DFT results

At the PBEsol on r2SCAN geometries level, interstitial O (1.8 Å into the amorphous SiO2 from the electrode's outer plane; nearest its centre are O at 0.0 Å, Si at 1.6 Å and Ti at 1.8 Å) in a stack of TiN(001)/a-SiO₂/TiN(001) (+1.7 O/nm²) (remark: atoms' shifts narrowly missed their lab check; one small model of the interface) shows a defect-induced initial-state Si 2p CLS of a single atom at 1.6 Å from the centre of the defect of -0.40 eV, a defect-induced initial-state Ti 2p CLS of a single atom at 1.8 Å from the centre of the defect of 0.37 eV, a defect-induced initial-state O 1s CLS of a single atom at 2.5 Å from the centre of the defect of -0.51 eV, a defect-induced initial-state O 1s CLS of a single atom at 2.7 Å from the centre of the defect of 0.00 eV, a defect-induced initial-state N 1s CLS of a single atom at 2.7 Å from the centre of the defect of -0.07 eV and a mean initial-state O 1s core-level shift (CLS) in binding energy due to the defect for 2 atoms at 2.8 Å from its centre of 0.00 eV.

According to PBEsol on HSE06 geometries, a Si vacancy (charge +2; 3.8 Å into the 4H-SiC from the interface at the C face (000-1) of 4H-SiC; nearest its centre are C at 0.5 Å, C at 1.6 Å and C at 1.6 Å) in a stack of SiO₂ on the {0001} faces of 4H-SiC (remark: atoms' shifts narrowly missed their lab check; one small model of the interface; atoms move off their sites) has a mean initial-state Si 2p core-level shift (CLS) in binding energy due to the defect for 2 atoms at 3.1 Å from its centre of 0.95 eV, a defect-induced ΔEB(Si 2p) (initial state, one atom 3.2 Å from the defect center, lower of 2 distinct values there) of 0.93 eV, a mean defect-induced chemical shift of the silicon 2p binding energy (initial state, 3 atoms, higher-valued of 2 environments at 3.2 Å from the defect centre) of 1.24 eV and a defect-induced initial-state C 1s CLS of a single atom at 3.5 Å from the centre of the defect of 1.00 eV.

At the PBEsol on HSE06 geometries level, a regular Si-Si bond with added N (charge 0; spin moment 1 μB; 1.2 Å into the Si from the interface; nearest its centre are N at 0.1 Å, Si at 1.6 Å and Si at 1.6 Å) in a stack of nitrided SiO₂ layer on (001)-oriented Si (remark: atoms' shifts narrowly missed their lab check; one small model of the interface) shows a defect-induced initial-state Si 2p CLS of a single atom at 4.0 Å from the centre of the defect of 0.03 eV, a defect-induced initial-state Si 2p CLS of a single atom at 4.1 Å from the centre of the defect of -0.25 eV, a defect-induced initial-state O 1s CLS of a single atom at 4.4 Å from the centre of the defect of -0.06 eV and a defect-induced initial-state O 1s CLS of a single atom at 4.5 Å from the centre of the defect of -0.08 eV.

At the PBEsol on HSE06 geometries level, a Si dangling bond (backed by three Si) with added O (charge -1; 0.1 Å into the amorphous HfO2 from the interface; nearest its centre are O at 0.8 Å, Si at 0.8 Å and Si at 2.5 Å) in a stack of HfO₂ film on the Si(001) substrate (remark: atoms' shifts narrowly missed their lab check; one small model of the interface) shows a defect-induced initial-state Si 2p CLS of a single atom at 4.1 Å from the centre of the defect of -0.13 eV, a defect-induced ΔEB(Si 2p) (initial state, one atom 4.3 Å from the defect center, lower of 2 distinct values there) of -0.17 eV, a change in Si 2p binding energy on introducing the defect (initial-state model, single atom, higher in value of 2 kinds of site 4.3 Å from the defect centre) of -0.06 eV, a defect-induced initial-state Si 2p CLS of a single atom at 4.5 Å from the centre of the defect of -0.05 eV, a defect-induced initial-state O 1s CLS of a single atom at 4.6 Å from the centre of the defect of -0.33 eV and a defect-induced initial-state O 1s CLS of a single atom at 4.7 Å from the centre of the defect of -0.28 eV.

According to PBEsol on HSE06 geometries, a Si dangling bond (backed by one Ge, one O and one Si) with added F (charge 0; 0.2 Å into the Si0.75Ge0.25 from the Si0.75Ge0.25/SiO2 interface at the channel's upper face; nearest its centre are F at 0.8 Å, Si at 0.8 Å and O at 2.1 Å) in a stack of HfO₂ with an interfacial layer of SiO₂ on Si₀.₇₅Ge₀.₂₅(001) strained to match silicon (remark: atoms' shifts narrowly missed their lab check; one small model of the interface; the alloy is an ordered stand-in) has a defect-induced initial-state Si 2p CLS of a single atom at 3.4 Å from the centre of the defect of -0.06 eV, a defect-induced initial-state O 1s CLS of a single atom at 3.5 Å from the centre of the defect of -0.01 eV, a defect-induced initial-state Si 2p CLS of a single atom at 3.6 Å from the centre of the defect of -0.04 eV, a defect-induced initial-state Si 2p CLS of a single atom at 3.7 Å from the centre of the defect of 0.09 eV, a mean initial-state O 1s core-level shift (CLS) in binding energy due to the defect for 2 atoms at 3.8 Å from its centre of -0.03 eV and a defect-induced initial-state Si 2p CLS of a single atom at 3.8 Å from the centre of the defect of 0.03 eV.

According to PBEsol on HSE06 geometries, a Ge vacancy (charge -1; spin moment 1 μB; 6.3 Å into the Si0.75Ge0.25 from the interface; nearest its centre are Si at 1.7 Å, Si at 2.0 Å and Ge at 2.0 Å) in a stack of Si₀.₇₅Ge₀.₂₅(001)/SiO₂ heterostructure with the Si₀.₇₅Ge₀.₂₅ epitaxially strained to Si (remark: atoms' shifts narrowly missed their lab check; one small model of the interface; the alloy is an ordered stand-in) has a defect-induced initial-state Si 2p CLS of a single atom at 3.6 Å from the centre of the defect of -0.04 eV, a defect-induced ΔEB(Si 2p) (initial state, one atom 3.7 Å from the defect center, lower of 2 distinct values there) of -0.43 eV, a change in Si 2p binding energy on introducing the defect (initial-state model, single atom, higher in value of 2 kinds of site 3.7 Å from the defect centre) of -0.14 eV, a defect-induced ΔEB(Si 2p) (initial state, one atom 3.8 Å from the defect center, lower of 2 distinct values there) of -0.32 eV, a change in Si 2p binding energy on introducing the defect (initial-state model, single atom, higher in value of 2 kinds of site 3.8 Å from the defect centre) of -0.16 eV and an initial-state Si 2p binding-energy shift caused by the defect (one atom 3.9 Å from the defect's centre, the 4th highest in value of 4 sorts there) of -0.48 eV.

According to PBEsol on HSE06 geometries, an O vacancy (charge 0; 0.4 Å into the amorphous HfSiO4 from the interface; nearest its centre are Si at 1.3 Å, Hf at 1.6 Å and O at 2.1 Å) in a stack of HfSiO₄ film on the Si(001) substrate (remark: atoms' shifts narrowly missed their lab check; one small model of the interface) has a defect-induced initial-state Si 2p CLS of a single atom at 1.3 Å from the centre of the defect of -0.61 eV, a defect-induced initial-state Hf 4f CLS of a single atom at 1.6 Å from the centre of the defect of -0.09 eV, a defect-induced initial-state O 1s CLS of a single atom at 2.1 Å from the centre of the defect of -0.33 eV, a defect-induced initial-state O 1s CLS of a single atom at 2.7 Å from the centre of the defect of 0.15 eV, a defect-induced initial-state O 1s CLS of a single atom at 2.8 Å from the centre of the defect of -0.26 eV and a defect-induced initial-state O 1s CLS of a single atom at 2.9 Å from the centre of the defect of 0.14 eV.

At the PBEsol on HSE06 geometries level, an O vacancy with 2 Al in place of Zr and Hf beside it (charge 0; 1.2 Å into the orthorhombic Hf0.5Zr0.5O2 from the interface; nearest its centre are O at 1.9 Å, O at 1.9 Å and Al at 2.0 Å) in a stack of Hf₀.₅Zr₀.₅O₂ (orthorhombic, (100) orientation) on SiO₂ (amorphous) (remark: atoms' shifts narrowly missed their lab check; one small model of the interface; the alloy is an ordered stand-in) shows a defect-induced initial-state Si 2p CLS of a single atom at 4.7 Å from the centre of the defect of 0.04 eV.

According to PBEsol on HSE06 geometries, interstitial H (charge -1; 1.5 Å into the amorphous SiO2 from the interface; nearest its centre are H at 0.0 Å, Si at 1.5 Å and O at 2.4 Å) in a stack of bilayer of a-HfO₂ on top of a-SiO₂ (remark: atoms' shifts narrowly missed their lab check; one small model of the interface) has a defect-induced initial-state Si 2p CLS of a single atom at 1.5 Å from the centre of the defect of -1.09 eV, a defect-induced ΔEB(O 1s) (initial state, one atom 2.4 Å from the defect center, lower of 2 distinct values there) of -2.15 eV, a change in O 1s binding energy on introducing the defect (initial-state model, single atom, higher in value of 2 kinds of site 2.4 Å from the defect centre) of -0.65 eV, a defect-induced initial-state O 1s CLS of a single atom at 2.5 Å from the centre of the defect of -0.38 eV, a defect-induced initial-state Si 2p CLS of a single atom at 2.5 Å from the centre of the defect of -0.85 eV and a defect-induced ΔEB(O 1s) (initial state, one atom 2.6 Å from the defect center, lower of 2 distinct values there) of -0.60 eV.

At the PBEsol on HSE06 geometries level, interstitial H (charge -1; 7.4 Å into the Si from the interface; nearest its centre are H at 0.0 Å, Si at 1.7 Å and Si at 2.5 Å) in a stack of Al₂O₃ film on the Si(001) substrate (remark: atoms' shifts narrowly missed their lab check; one small model of the interface) shows a defect-induced initial-state Si 2p CLS of a single atom at 1.7 Å from the centre of the defect of -0.44 eV, a mean initial-state Si 2p core-level shift (CLS) in binding energy due to the defect for 3 atoms at 2.5 Å from its centre of -0.35 eV, a mean initial-state Si 2p core-level shift (CLS) in binding energy due to the defect for 2 atoms at 2.6 Å from its centre of -0.47 eV, a defect-induced initial-state Si 2p CLS of a single atom at 2.7 Å from the centre of the defect of -0.46 eV, a defect-induced initial-state Si 2p CLS of a single atom at 2.8 Å from the centre of the defect of -0.27 eV and a mean initial-state Si 2p core-level shift (CLS) in binding energy due to the defect for 2 atoms at 2.9 Å from its centre of -0.28 eV.

According to PBEsol on r2SCAN geometries, N on O's site (2.1 Å into the amorphous SiO2 from the electrode's outer plane; nearest its centre are N at 0.0 Å, Si at 1.7 Å and Ti at 1.7 Å) in a stack of amorphous HfO2 and amorphous SiO2 between TiN(001) electrodes with 1.7 more O per nm² (remark: atoms' shifts narrowly missed their lab check; one small model of the interface; the stack has a lower, rebuilt form) has a defect-induced initial-state Si 2p CLS of a single atom at 1.7 Å from the centre of the defect of -0.57 eV, a defect-induced initial-state Ti 2p CLS of a single atom at 1.7 Å from the centre of the defect of -1.33 eV, a mean initial-state O 1s core-level shift (CLS) in binding energy due to the defect for 3 atoms at 2.7 Å from its centre of -0.22 eV, a defect-induced initial-state N 1s CLS of a single atom at 2.9 Å from the centre of the defect of -0.13 eV, a defect-induced initial-state N 1s CLS of a single atom at 3.0 Å from the centre of the defect of -0.15 eV and a defect-induced initial-state N 1s CLS of a single atom at 3.1 Å from the centre of the defect of -0.12 eV.

At the PBEsol on HSE06 geometries level, a Si dangling bond (backed by three Si) (charge 0; spin moment 1 μB; 0.5 Å into the Si from the Si/SiO2 interface at the channel's upper face; nearest its centre are Si at 0.0 Å, Si at 2.4 Å and Si at 2.4 Å) in a stack of Al2O3/SiO2 on Si(001) (remark: atoms' shifts narrowly missed their lab check; one small model of the interface) shows a defect-induced initial-state Si 2p CLS of a single atom at 0.0 Å from the centre of the defect of 0.18 eV, a mean initial-state Si 2p core-level shift (CLS) in binding energy due to the defect for 3 atoms at 2.4 Å from its centre of 0.03 eV, a defect-induced initial-state Si 2p CLS of a single atom at 3.4 Å from the centre of the defect of 0.04 eV, a defect-induced initial-state Si 2p CLS of a single atom at 3.5 Å from the centre of the defect of 0.03 eV, a defect-induced initial-state O 1s CLS of a single atom at 3.6 Å from the centre of the defect of 0.00 eV and a defect-induced initial-state Si 2p CLS of a single atom at 3.7 Å from the centre of the defect of 0.01 eV.

According to PBEsol on HSE06 geometries, interstitial H (charge -1; 7.4 Å into the Si from the Si/SiO2 interface at the channel's lower face; nearest its centre are H at 0.0 Å, Si at 1.7 Å and Si at 2.4 Å) in a stack of film of ZrO₂ on SiO₂-covered Si(001) (remark: atoms' shifts narrowly missed their lab check; one small model of the interface) has a defect-induced initial-state Si 2p CLS of a single atom at 1.7 Å from the centre of the defect of -0.40 eV, a defect-induced initial-state Si 2p CLS of a single atom at 2.4 Å from the centre of the defect of -0.31 eV, a mean initial-state Si 2p core-level shift (CLS) in binding energy due to the defect for 2 atoms at 2.5 Å from its centre of -0.27 eV, a defect-induced initial-state Si 2p CLS of a single atom at 2.6 Å from the centre of the defect of -0.40 eV, a mean initial-state Si 2p core-level shift (CLS) in binding energy due to the defect for 2 atoms at 2.7 Å from its centre of -0.34 eV and a defect-induced initial-state Si 2p CLS of a single atom at 2.8 Å from the centre of the defect of -0.22 eV.